DFT results

[r2SCAN meta-GGA] NbRh2Cu (P4/mmm), Li_{Cu} defect, 1 in 8: lattice constant a = 3.992 Å, lattice constant c = 3.524 Å, mean distance from the doped site to its 12 nearest neighbours = 2.718 Å, change in volume per atom = 0.041 %
[r2SCAN meta-GGA] beta-silicon carbide, vanadium atom occupying a Si lattice site, 6.25% V: lattice constant a = 4.373 Å, mean distance from the doped site to its 4 nearest neighbours = 1.967 Å, change in volume per atom = 1.124 %